Simulation summary

Formula & Symmetry & Theory & Result \\
\hline
hexagonal BCaCo$_3$Cu & P6/mmm, #191 & GGA-PBEsol & density 6.588 g/cm³; mean distance to the nearest neighbour 2.226 Å; lattice constant a 4.992 Å; lattice constant c 6.802 Å; mean distance from the Co site to its 2 nearest neighbours 2.002 Å \\
tetragonal Cl$_4$I$_2$K$_2$Te & I4/mmm, #139 & r²SCAN & volume 34.5 Å³/atom \\